Simulation summary

HSE06@PBE gives Mg<sub>4</sub>Si<sub>3</sub>GeN<sub>8</sub> [P1] a computed bandgap of 5.13 eV.
GLLB-SC gives the (010) Cd<sub>3</sub>HgS<sub>2</sub>Se<sub>2</sub> surface [Cm] (4.3 Å film) a computed bandgap of 3.53 eV.
DFT-PBE gives the (001) Ru<sub>3</sub>Ga<sub>4</sub> surface [C2/m] (9.6 Å film) a computed bandgap of 0.00 eV.
DFT-HSE06 gives a 2D form of ordered InSe<sub>0.5</sub>S<sub>0.5</sub> [P3m1] (2 layers) a computed bandgap of 2.05 eV.